First-principles data

monoclinic HfO2 (space group #14), Lu substituting for Hf, charge 0, spin 1/2, about C1 symmetry, nucleus: O with 2 Hf at 2.01 to 2.03 Å and 1 Lu at 2.24 Å, 2.85 Å from the atom with the most spin by DFT-HSE06 (remark: a lower, rearranged state exists) => p-orbital spin population in the atom's PAW sphere 0.021 electrons